A surface O atom (bonded to Si, and to Zr of the adsorbate; accepting an H bond from O; 0.3 Å above the adsorbate-free surface's top heavy atom) beside reacted Zr(NMe2)4 (turned into C8H25N4Zr (with H from the slab, on O)) on α-quartz SiO2(0001) with a geminal silanol density of 9.7 nm⁻² (coverage 0.70 per nm²) was studied in r²SCAN ΔSCF on r²SCAN+rVV10 geometries (remark: its lab check passed, but had no case like this; other products may be lower), where its O 1s binding energy (referenced to the vacuum level of the adsorbate-free surface, calibrated to one measured line) equals 536.01 eV, its ΔBE(O 1s) vs. the substrate peak equals -2.00 eV, its initial-state component of the O 1s binding energy shift with respect to the substrate line equals -1.28 eV and its relaxation contribution to the O 1s chemical shift with respect to the substrate peak equals -0.72 eV.
Within HSE06 ΔSCF on r²SCAN+rVV10 geometries, a surface O atom (bonded to Hf, and to Si of the adsorbate; accepting an H bond from O; level with the adsorbate-free surface's top heavy atom) beside the adsorbed product of the step O-H* + SiMe2(NMe2)2 → O-SiMe2(NMe2)* + HNMe2 on hydroxylated (-111) surface of monoclinic HfO2 with 2.3 terminal and 2.3 bridging OH groups per nm² (coverage 0.76 per nm²) (remark: its lab check passed, but had no case like this; the product may have lower forms) is found to have an O 1s binding energy (referenced to the vacuum level of the adsorbate-free surface, calibrated to one measured line) of 535.43 eV and a ΔBE(O 1s) vs. the substrate peak of 0.23 eV.